Q: What does BLYP give for the (11-20) facet of strontium magnesium fluoride (SrMg2F6) (space group #162) (slab thickness = 10.5 Å)?
A: The calculated E_gap is 6.18 eV.

Q: What does PET-OMat-S (machine-learned potential) give for a W_Nb center in niobium silicide (NbSi2) (space group #151) (substitution level 1/9)?
A: The energy of substitution is 0.76 eV.

Q: What does BEEF-vdW give for the (111) facet of calcium rhodium boride (Ca2Rh6B) (space group #225) (slab thickness = 18.7 Å)?
A: The average DOS within approximately ±0.2 eV of the Fermi level is 0.778 states/eV per atom.

Task: estimate the HSE12 result for the (010) intermetallic Ag5Cu surface (space group #38) (slab thickness = 7.0 Å).
Answer: average DOS within approximately ±0.2 eV of the Fermi level 0.257 states/eV per atom

Task: estimate the HSE12s result for the (010) facet of zirconium titanium nitride (Zr3Ti2N5) (space group #71) (slab thickness = 6.7 Å).
Answer: calculated E_gap 0.00 eV

Q: What does r2SCAN+SOC give for AgZnGaSe3 (space group P1)?
A: The calculated E_gap is 0.50 eV.

Task: estimate the DFT (PBEsol) result for yttrium scandium indium selenide (Y2ScIn3Se6) (space group #12) (remark: doubtful: the gap is so narrow that the bands may be inverted).
Answer: electron band mass 0.65 mₑ

Task: estimate the DFT (PBEsol) result for a neutral Y vacancy (12-fold site) in Y3Ru3Ga8 (space group C2/m) (28-atom cell).
Answer: average DOS within approximately ±0.4 eV of the Fermi level 0.605 states/eV per atom

Task: estimate the AM05 result for the (11-20) surface of Mg2HgZnTe4 (space group P3m1) (11.2 Å film) (remark: doubtful: it includes the strain energy of another functional's geometry).
Answer: specific surface energy 0.25 J/m2

Q: What does DFT (PBEsol) give for Cd substituting for Au (site 4 of 5) in Mg3Au12In (space group P4/mmm) (1 in 24)?
A: The average DOS within approximately ±0.4 eV of the Fermi level is 0.328 states/eV per atom.

Task: estimate the HSE06+D3 result for an ultrathin sheet of NaH3O2 (space group #61) (number of layers: 2).
Answer: distance between the outermost atomic planes 10.72 angstrom and mean interlayer d-spacing 5.710 angstrom

Q: What does r2SCAN+rVV10 give for intermetallic FeNi6 (space group #148)?
A: The ΔHf is -0.05 eV atom⁻¹.